Computed values

optB88-vdW//rev-vdW-DF2 predicts that the conversion of adsorbed CH3OH to adsorbed CH2OH plus adsorbed hydrogen on Ru(10-15) covered beforehand by 1.2 DMBD per nm² (1.69 nm² cell, dmbd: 2,3-dimethylbutadiene) (remark: not checked against measurements) has a reaction energy with each species adsorbed separately of -0.47 eV. HSE predicts that vanadium substituting for Nb in B-niobium pentoxide (remark: less sure for a partly filled d or f shell; the carriers may be the host's own; a charge may not be stable; the host's gap is unsure; this method missed its lab check) has a trap level E_t − E_v (+2/0) of 1.21 eV and a trap depth E_c − E_t (+2/0) of 2.87 eV. RPBE//rev-vdW-DF2 predicts that the reaction Ni(tmeda)Cl2* → Ni(tmeda)Cl* + Cl* on Al-terminated Ni2Al3(10-11) (tmeda: tetramethylethylenediamine) (remark: may be bound too weakly, as this method favours another spin; it probably has a faster way to split; the top lies below the separated reactants or products) has a reaction barrier measured from the adsorbed reactant of -0.01 eV and a saddle-point energy with respect to the gaseous reactant of -3.10 eV. rev-vdW-DF2 gives solid Al2(tBu)4(C2H5N2)(NH2) (C2H5N2 has SMILES C=N[N-]C) (molecular crystal, SG P21/c, 4 f.u./primitive cell) a mass per unit volume of 1.055 g/cm³ and a lattice parameter along the unique axis of 13.620 Å. PBEsol on HSE06 geometries predicts that Ge substituting for Zr next to Ge substituting for Zr in m-zirconia (charge -1, spin 1/2, about C1 symmetry, nucleus: O with 3 Zr at 2.13 to 2.18 Å, 2.54 Å from the atom with the most spin) (remark: this charge is never the stable one) has a Fermi contact hyperfine coupling a_iso of ¹⁷O of -61.2 MHz, a ¹⁷O anisotropic HFCC A_aniso (A∥ = A_iso + 2A_aniso) of -12.7 MHz, a ¹⁷O quadrupolar coupling constant C_Q of -0.84 MHz and an integrated spin magnetization in the atom's Voronoi volume of 0.096 electrons. DD-PBE0 on HSE06 geometries gives Y on Hf's site in HfSiO4 (space group I41/amd) (charge 0, spin 1/2, about C1 symmetry, nucleus: Si with 4 O at 1.60 to 1.66 Å, 1.66 Å from the atom with the most spin) (remark: the defect's images may have set the spin's place; the isotropic part lacks core polarization) an A_iso(²⁹Si) of 24.0 MHz and a ²⁹Si dipolar hyperfine coupling T (A∥ = a_iso + 2T) of -0.86 MHz. PBEsol ΔSCF on r2SCAN+rVV10 geometries gives an O atom (in C5H8InO3; bonded to H and In, and to In of the surface; donating an H bond to O) of the adsorbed product of the step O-In(acac)2* + H2O → O-In(OH)(acac)* + Hacac (earlier: In(acac)3 binds at O-H and loses acac as Hacac) on amorphous InGaZnO4 with 6.9 OH per nm² (coverage 0.86 per nm²) (remark: its lab check passed, but had no case like this; one small patch, and a learned potential made the glass; the surface is metastable, as it has a lower form; the product may have lower forms) an O 1s binding energy (referenced to the vacuum level of the adsorbate-free surface, calibrated to one measured line) of 535.54 eV and an O 1s chemical shift referenced to the substrate's own O 1s line of 0.90 eV. r2SCAN with semicore states gives an O atom (bonded to 3 In at 2.03 to 2.13 Å) (the higher in coupling of 2 such) in a-InGaZnO (In:Ga:Zn = 4:1:1) (defect-free, melt-quenched sample 7) (remark: such values missed their lab check; a learned potential made the glass) an electric quadrupole coupling constant C_Q of the O-17 nucleus of 5.83 MHz. RPBE ΔSCF on r2SCAN+rVV10 geometries predicts that a Ta atom (in C8H24N4Ta; bonded to 4 N, and to 2 Ir of the surface) of the adsorbed product of the step Ta(NMe2)5 → Ta(NMe2)4* + NMe2* on clean (111) surface of iridium (adsorption density 0.98 nm⁻²) (remark: its lab check passed, but had no case like this; its calibration, in a metal, may not carry over; the product may have lower forms; less sure for a transition metal in a compound) has a binding energy of the Ta 4f7/2 photoemission line (zero at the Fermi level, calibrated using one measured line) of 23.94 eV. r2SCAN on r2SCAN+rVV10 geometries predicts that a surface N atom (bonded to 5 Ta, and to Mo of the adsorbate; 0.6 Å below the adsorbate-free surface's top heavy atom) beside reacted MoOCl4 (split into Cl4Mo (on N and Ta) and O (on Ta)) on TaN(100) (cubic, clean, distorted) (adsorption density 0.65 nm⁻²) (remark: the thin slab distorts; the surface is metastable, as it has a lower form; other products may be lower) has an initial-state Bader charge of N (no core hole) of -1.74 e and a Bader atomic charge q(N) in the core-hole final state, hole charge counted of -1.45 e. r2SCAN on HSE06 geometries predicts that Ni substituting for Y in C-type yttrium oxide (charge -1, spin 1, on the Y site with 6 O at a mean 2.28 Å, about S6 symmetry, nucleus: Ni with 6 O at 2.24 Å, part of the defect and with the most spin) has an integrated spin magnetization in the atom's Voronoi volume of 1.708 electrons. rev-vdW-DF2 gives 3-layer WSe2 with AbA BcB CaC stacking (anion positions in capital letters, lowest atomic plane first) (remark: not checked against measurements; sensitive to the choice of valence shells) a per-interface interlayer cohesive energy of 22.40 meV/Å². PBE0-D3(BJ)//ωB97X-D3(BJ) gives vapor-phase SiF2 insertion into a bond of Ti(CH3)Cl3 producing Ti(SiClF2)(CH3)Cl2 (remark: the same calculation in ωB97M-V missed its lab check on activation energies) an activation enthalpy at 298 K relative to the separated reactants on the singlet surface of -15.1 kJ mol⁻¹. r²SCAN gives In2O3 (Ia-3) with Se on 3.12% of the In sites (9.5×10²⁰ cm⁻³) (periodic array of neutral dopants, site beside 6 O, at the undoped r2SCAN lattice, site symmetry 1, no spin-orbit coupling) (remark: the same calculation in HSE06 missed its lab check; another form is close in energy, and other methods may prefer it) a calculated shift in bandgap energy from the undoped to the doped crystal (host-like band edges) of 0.207 eV. optB86b-vdW on r2SCAN geometries gives Li diffusion by exchange with a vacancy in divanadium nitride (V2N) (space group P-31m, trigonal) (substitutional on the V site, paired with a V vacancy, chemical potentials limited by the elemental phases or spontaneous vacancy formation, competing compounds neglected) (remark: the same calculation in r2SCAN missed its lab check; a structure wasn't relaxed in its final electronic state; diffusion in real samples may be far faster) an activation energy for diffusion including vacancy formation in the vanadium-rich limit of 5.35 eV and an activation energy for diffusion including vacancy formation in the nitrogen-rich limit of 3.70 eV. r²SCAN gives Ta segregated to the coincidence interface between Mo(110) and Ti(0001) (interfacial solute density of one atom per 1.05 nm², 15:14 surface cells in coincidence at 0.4°, titanium layer strained by 1.4% and -0.6%) (remark: not checked against measurements; an idealized interface, with no sites tried inside the Ti; the partner has distorted; the host has moments that may be an artifact) a surface segregation energy, substitutional solute in bulk Mo to the Mo fracture surface, negative if bound of 0.01 eV. r²SCAN predicts that a metal with a share of the trapped electrons at an O vacancy holding one H (charge -1; with two electrons trapped on metals) in a-InZnO (In:Zn = 1:1) (remark: such values missed their lab check, which had only other elements; a learned potential made the glass; most sites may ionize in a larger cell; some sites aren't minima in HSE06; most sites are probably less stable than at charge +1) has a site-averaged magnitude of C_Q for ¹¹⁵In (20 sites with In in that position) of 263 MHz, a lower end of the range of ¹¹⁵In C_Q magnitudes at 20 indium sites of 59 MHz, a ¹¹⁵In C_Q magnitude (max. of 20 In sites) of 520 MHz, a 1σ spread in the magnitude of C_Q(¹¹⁵In) across 20 In sites of 118 MHz, a mean magnitude of the ¹¹⁵In quadrupolar coupling constant C_Q over the 10 sites coordinated by 4 O of 254 MHz and a mean magnitude of the ¹¹⁵In quadrupolar coupling constant C_Q over the 4 sites coordinated by 5 O of 174 MHz. RPBE gives lattice diffusion of W in fcc Rh (remark: the same calculation in r2SCAN missed its lab check) an activation energy for diffusion (including any defect formation energy) of 3.90 eV. r2SCAN+rVV10 gives polar orthorhombic (Pca21) ZrO2 with uncompensated vacancies on 3.12% of the O sites (clamped to the polar phase's (001) plane at -2% biaxial strain, in its own lowest orientation, Zr32O62 cell) a Bader charge of Zr (average) of 2.61 e and a Bader charge of O (average) of -1.35 e. r2SCAN-D4/SMD//B3LYP-D4 predicts that the aqueous oxidation of the Si-Si bond of SiH3-SiH3 (a cluster model of silicon) by H2O2 (4 further explicit waters, etchant at 1 mol/L, multistep oxidation) (remark: this method missed its lab check; in ωB97M-V/SMD it lies below a neighboring minimum, so is no barrier from that side) has a Gibbs energy change at 25 °C on going from the separated reactants to transition state 1 (Si-O formation accompanied by 2 H transfers) of 72.7 kJ mol⁻¹. r2SCAN with a full core hole predicts that an O atom (neighbours Ga at 1.84 Å (which has 4 O), Ga at 1.87 Å (4 O), Ga at 1.88 Å (5 O); 1.93 Å from the defect) at an O vacancy (charge +2; the missing O was bonded to 3 Ga; nearest metals Ga at 2.0 Å, Ga at 2.1 Å, Ga at 2.7 Å, Ga at 2.9 Å and Ga at 3.3 Å) in a-GaZnO (Ga:Zn = 5:1) (remark: such values missed their lab check; a learned potential made the glass; includes a lasting rearrangement of the glass) has an E_onset(with defect) − E_onset(without defect) for the same atom's O K-edge absorption of 0.55 eV and an O K-edge XANES centroid shift (same atom, with defect minus without) of -0.08 eV. RPBE//rev-vdW-DF2 gives the reaction Cu(hfac)(cod)* → Cu(hfac)* + cod* on Al-terminated θ-CuAl2(001) precovered with 1.6 CH3CH(CH2)CH3 per nm² (1.83 nm² cell, cod: 1,5-cyclooctadiene, hfac: hexafluoroacetylacetonate) (remark: the surface itself rearranges; an adsorbed state may be short-lived; it may split as it lands; the layer has a lower arrangement that the search missed; the saddle has no imaginary mode on a rigid slab; the layer rearranges into a lower form than its reference; further bonds break past the saddle) a reaction barrier measured from the adsorbed reactant of 0.69 eV. r2SCAN molecular dynamics predicts that one impact of a neutral 25 eV Ar atom on α-quartz SiO2(0001) with 9.7 geminal silanols per nm² after 6.3 OH per nm² were exchanged for F (perpendicular impact aimed 0.42 Å off the topmost F and 1.70 Å off H 0.1 Å under the top, slab held at 0 K, depths counted downward from the highest host atom, negative above it) (remark: the total energy wasn't well conserved; one trajectory, not a mean) has an instantaneous slab kinetic energy (t = 1.2 fs) of 0.00 eV, an instantaneous slab kinetic energy (t = 7.1 fs) of 0.00 eV, an instantaneous slab kinetic energy (t = 13 fs) of 0.07 eV, an instantaneous slab kinetic energy (t = 20.4 fs) of 4.47 eV, an instantaneous slab kinetic energy (t = 34 fs) of 15.37 eV and an instantaneous slab kinetic energy (t = 50.2 fs) of 11.88 eV. r²SCAN gives a freestanding 1.16 nm thick membrane with (0001) surface orientation, made of titanium (Ti) (space group P63/mmc, hexagonal) (5-layer slab) (remark: magnetic here, unlike the bulk, perhaps spuriously; functionals differ widely on its moments) a largest atomic moment, m_max of 0.88 μB, a lowest site magnetic moment (largest moment taken as positive) of -0.88 μB and a summed site magnetic moments Σm_i per 5-atom cell of 0.00 μB.